Computed values

## Cu2ZnSiS4 (Pmn21), W substituting for Si, 1 in 4
HSE06 results
cell length a: 7.420 Å
b-axis length: 6.496 Å
cell parameter along the c axis: 6.181 Å
mean distance between the dopant and its 4 nearest neighbours: 2.295 Å
volumetric strain based on volume per atom: 1.612 %

## BaMg2AuSi (I4mm), point defect Cd_Au, 1 in every 5 substituted
r²SCAN results
cell length a: 4.594 Å
cell parameter along the c axis: 11.79 Å
mean distance between the dopant and its 5 nearest neighbours: 2.902 Å
volumetric strain based on volume per atom: 1.522 %

## CaAu2GaGe (P4/nmm)
r²SCAN results
cell length a: 4.319 Å
cell parameter along the c axis: 10.87 Å

## RbGaPH (P3m1), point defect Ba_Rb, 1 in every 9 substituted
r²SCAN results
cell length a: 4.022 Å
cell parameter along the c axis: 6.040 Å
mean distance between the dopant and its 3 nearest neighbours: 2.566 Å
volumetric strain based on volume per atom: -0.850 %